Simulation summary

Formula	Symmetry	Case	Method	Remark	Result
amorphous Ga-Zn oxide (Ga:Zn = 1:2)	-	O atom (bonded to 1 Ga and 2 Zn at 1.80 to 2.02 Å), defect-free, quenched sample 2	DFT (r2SCAN)	such values missed their lab check; a learned potential made the glass	¹⁷O C_Q 5.03 MHz; η (EFG) 0.35
P42/nmc HfO₂ containing 6.25 cation% Sn and non-compensating O vacancies on 1.56% of the O sublattice	-	σ = 0, single SQS configuration, Hf₃₀Sn₂O₆₃	r2SCAN+rVV10	not checked against measurements; the tetragonal cell is distorted, and is tetragonal only on average	shortest axis of the pseudocubic unit cell 5.060 Å; intermediate edge length of the pseudocubic cell 5.064 Å; longest pseudocubic axis 5.189 Å
an O vacancy in a stack of amorphous Al2O3 between Ru(0001) electrodes	-	3.5 Å from the electrode's outer plane at interface 1, in the amorphous Al2O3, at a site bonded to 3 Al, 10.5×10¹³ per cm²	hybrid DFT (HSE06)	one site in one model; includes a wider rearrangement of the stack; run without spin; not checked against measurements	defect formation energy at the electrode Fermi level, referenced to O₂ molecules 4.85 eV; energy cost of moving oxygen from this site to an interstitial site deep in the electrode (negative when favourable) 5.94 eV; energy change on moving this site's O atom to the closer interface (negative if energetically favorable) 1.82 eV
gas-phase ion-pair formation e⁻ + GaH3(OMe2) → GaH3⁻ + Me2O⁺ + e⁻	-	-	r2SCAN-D4//ωB97X-D3(BJ)	not checked against measurements	thermochemical threshold at 0 K 9.69 eV
•Si≡O3 defect near the interface of SiO₂ on Si-strained Si₀.₇₅Ge₀.₂₅(001)	-	3.6 Å into the amorphous SiO2 from interface 2, total charge 0, reaction: Si-Cl + H2O → Si-OH + HCl	HISS + transition-state theory with a kT/h prefactor	one path at one site in one model; the reactants have a lower arrangement; not checked against measurements	base-10 logarithm of the zero-point-corrected forward rate in s⁻¹ at 125 °C -2.3; base-10 logarithm of the zero-point-corrected forward rate in s⁻¹ at 400 °C 4.1
a-SiO₂ slab with 4.1 surface OH per nm²	-	reaction aniline → NHPh* + H* (by N-H scission, opening one of the surface's Si-O bonds), lateral cell area 1.45 nm², under 10 Pa of gas	transition-state theory on optB88-vdW//r2SCAN+rVV10	r2SCAN+rVV10 missed its lab check on sticking probabilities; one patch of a glass that a learned potential made; the slab has a lower form; with estimated vibrations	log10 of the first-order rate constant for reaction of the adsorbed species, in s⁻¹, at 250 °C -5.3
a free-standing (111) film of 8 cation layers cut from polar orthorhombic (Pca21) ZrO2	-	polar axis c, in-plane lattice relaxed, with areas as cut, bare	one-shot HSE06 on r2SCAN+rVV10 orbitals and geometries	not checked against measurements; includes the effect of the field from its faces' net charge	surface excess energy per unit area relative to the parent crystal, averaged over both sides 1.302 J/m²; E_rel (reference: bulk monoclinic P21/c) 294.9 meV per cation
gaseous PClBr2	-	name: dibromochlorophosphine	ωB97X-D3(BJ)	-	distance between the phosphorus and chlorine atoms 2.038 Å; centre-to-ligand P–Br distance 2.207 Å; angle between two P–Br bonds 100 deg; bromine–phosphorus–chlorine angle 100 deg
amorphous indium zinc oxide with an atomic In:Zn ratio of 1:2	-	Zn atom (bonded to 4 O; 1.99 Å from the defect) at an O vacancy (charge +2; the missing O was bonded to 1 In and 3 Zn; nearest metals Zn at 2.0 Å, Zn at 2.2 Å, In at 2.4 Å, Zn at 2.7 Å and Zn at 3.3 Å)	HSE06 on r2SCAN geometries	such values missed their lab check; a learned potential made the glass; includes a lasting rearrangement of the glass	⁶⁷Zn quadrupole coupling constant (C_Q) 44.6 MHz
amorphous InGaZnO_x (In/Ga/Zn molar ratio 1/1/2)	-	O atom (bonded to 3 In and 1 Zn; 2.97 Å from the defect) at an O vacancy holding one H (charge -1; as H on metal; the missing O was bonded to 2 In and 2 Zn; nearest metals In at 1.7 Å, Zn at 1.9 Å, Zn at 2.0 Å, Zn at 2.6 Å and Zn at 3.3 Å)	DFT (r2SCAN)	such values missed their lab check; a learned potential made the glass; it may ionize in a larger cell; metals trap two of the electrons, and in HSE06 such forms are almost never as stable as charge +1; includes a lasting rearrangement of the glass	¹⁷O C_Q -2.07 MHz; η (EFG) 0.25
Y-doped monoclinic HfO₂ (P21/c) with Y on 6.25% of cation sites and charge-compensating vacancies on 1.56% of O sites	-	σ = 0, single SQS configuration, Hf₃₀Y₂O₆₃	r2SCAN+rVV10	-	mean static dielectric constant at fixed strain 17.1; smallest principal component of the clamped static dielectric tensor 14.3; ε2^S (static, ε1^S ≤ ε2^S ≤ ε3^S, principal values) 17.9; largest eigenvalue of the static dielectric tensor at fixed strain 19.2
B at an interstitial site of the Σ5 (310)[001] symmetrical tilt boundary in CsCl-structured RuAl	-	most stable solute configuration, Γ = 1/0.84 atoms/nm²	DFT (r2SCAN)	-	shortest B–Ru interatomic distance involving the solute 2.04 Å; shortest B–Al interatomic distance involving the solute 2.33 Å; q_Bader of the B solute -0.22 e; volume of the Voronoi polyhedron around the B solute 10.9 Å3
amorphous gallium zinc oxide with an atomic Ga:Zn ratio of 1:1	-	O atom (neighbours Ga at 1.82 Å (which has 3 O), Ga at 1.83 Å (4 O), Zn at 1.96 Å (4 O); 3.1 Å from the defect) at an O vacancy (charge +1; the missing O was bonded to 2 Ga and 1 Zn; nearest metals Ga at 1.9 Å, Ga at 1.9 Å, Ga at 3.5 Å, Ga at 3.6 Å and Zn at 3.6 Å)	HSE06 on r2SCAN geometries	a learned potential made the glass; the structure isn't a minimum in HSE06; this form is never the stable one in HSE06	s-projected atomic spin population (PAW sphere) 0.004 electrons; p-electron spin moment of the atom within its PAW sphere 0.050 electrons
a-Al₂O₃ slab with 7.2 surface OH per nm²	-	reaction [C2H5O]* + MoOCl4 → Cl* + [C2H5O]MoOCl3 at a full inhibitor layer of ethanol (bound by EtOH + OH* → C2H5O* + H2O; 5.4 per nm²), lateral cell area 1.11 nm², under 10 Pa of gas	transition-state theory on r2SCAN+rVV10	not checked against measurements; from a constrained structure, not a true saddle; one patch of a glass that a learned potential made; the slab has a lower form; with estimated vibrations	kB T² d ln k/dT for the reaction from the adsorbed state at 400 °C 0.30 eV; log10 of the prefactor of the reaction from the adsorbed state in s⁻¹ at 400 °C 12.8; log10 of the first-order rate constant for reaction of the adsorbed species, in s⁻¹, at 400 °C 10.6; log10 kr (reverse reaction, kr in s⁻¹) at 400 °C 8.6; log10 γ (γ = reaction probability per collision) at 400 °C -3.2
SiHBr* dissociation to SiBr* and H* on C54-phase TiSi₂(131) with mixed Si/Ti termination (indexed with a < b < c)	-	-	optB88-vdW//rev-vdW-DF2	not checked against measurements	reaction energy with each species adsorbed separately 0.66 eV
Ir₃HfB₄	#176	r²SCAN geometry	r2SCAN + Boltzmann transport with a constant mean free path	this method missed its lab check; so anisotropic that a polycrystal's value can lie far from the mean	apparent charge-carrier density from the modulus of the mean Hall constant at 295 K 1.38 ×10²² cm⁻³; μH(295 K) per nm of mean free path 2.27 cm²/(V s)